## Y$_4$Ba$_3$O$_9$ [R32, No. 155], (01$\bar{1}$2) surface
r2SCAN results
remark: perhaps lowered by a distortion
surface energy γ: 0.89 J/m^2

## wolframite-type nickel molybdate, (111) surface
r2SCAN results
surface energy γ: 0.76 J/m^2

## Ag$_2$Pt$_6$MgNaB$_2$ [P6/mmm, No. 191], (0001) surface
r2SCAN results
surface energy γ: 1.13 J/m^2

## NiCaGe$_3$ [Pm$\bar{3}$n, No. 223], (210) surface, nonmagnetic calculation
r2SCAN results
surface energy γ: 0.72 J/m^2